Calculated properties

MgCdTe2 (space group C2/m), (010) surface, 8.4 Å film by LDA → surface energy 0.6 J/m²
Cu3Zn (space group P6_3/mmc, No. 194), (0001) surface, 8.4 Å film by r²SCAN → surface energy 1.4 J/m²